First-principles data

| formula | space group | functional | threshold energy for direct absorption of 1 per micrometer [eV] | theoretical absorption onset relative to the band gap [eV] | threshold energy for direct absorption of 10 per micrometer [eV] | direct contribution to the absorption coefficient at 589 nm [per μm] | photovoltaic efficiency limit of a 0.5 μm film from direct optical transitions [%] |
|---|---|---|---|---|---|---|---|
| BaMnVF7 | C2/c | r2SCAN+U shifted to the HSE06 gap | 3.72 | 0.34 | 7.53 | 0.00 | 0.7 |